DFT results

HSE predicts that substitutional Cd on the Si site in alpha-silicon nitride (6c Wyckoff site, 4 N neighbors, mean distance 1.73 Å) (remark: this charge state isn't settled) has a nearest-neighbour distance dNN of Cd (neighbour: N), charge -2 of 2.06 Å, a Cd off-site displacement, q = -2 of 0.07 Å, a nearest-neighbour distance dNN of Cd (neighbour: N), charge -4 of 2.06 Å and a Cd off-site displacement, q = -4 of 0.09 Å.
r²SCAN gives substitutional Cd on the Ga site in monoclinic Al7GaN8 (Cm, #8) (alloy with ordered site occupancies) a nearest-neighbour distance dNN of Cd (neighbour: N), charge 0 of 2.13 Å, a Cd off-site displacement, q = 0 of 0.05 Å, a nearest-neighbour distance dNN of Cd (neighbour: N), charge -1 of 2.18 Å and a Cd off-site displacement, q = -1 of 0.03 Å.
HSE gives substitutional Cd on the Ga site in gallium nitride (remark: this charge state isn't settled) a nearest-neighbour distance dNN of Cd (neighbour: N), charge +1 of 2.13 Å and a Cd off-site displacement, q = +1 of 0.04 Å.